Calculated properties

wurtzite GaN (P63mc), Au on Ga's site, net spin 2 μB at charge 0 and 1 μB at charge -1 | DFT (r2SCAN) (remark: such values missed their lab check) | E_rel (q = 0, from the q = -1 geometry): 0.40 eV | Huang–Rhys factor S for relaxation in charge state 0 from the geometry of charge state -1: 15 | ħω_eff, charge state q = 0, along the 0/-1 configuration coordinate: 19 meV | E_rel (q = -1, from the q = 0 geometry): 0.41 eV | Huang–Rhys factor S for relaxation in charge state -1 from the geometry of charge state 0: 15 | ħω_eff, charge state q = -1, along the 0/-1 configuration coordinate: 20 meV